DFT results

Formula & Space group & Method & Remark & WOF₃–WOCl₃ mixing energy (Cmcm endmembers as reference) [meV atom⁻¹] \\
\hline
W₂O₂Cl₅F & C2/m & MACE-MPA-0 (machine-learned potential) & doubtful: it includes the strain energy of another functional's geometry & -34.23 \\